Simulation summary

| crystal | system | theory | remark | C_Q(¹⁷O) [MHz] |
|---|---|---|---|---|
| low-density non-crystalline InGaZnO4 (mass density 5.24 g/cm³) | O atom (bonded to 1 Ga and 2 Zn at 1.81 to 1.98 Å), defect-free, melt-quenched sample 6 | r2SCAN with semicore states | such values missed their lab check; a learned potential made the glass | 5.40 |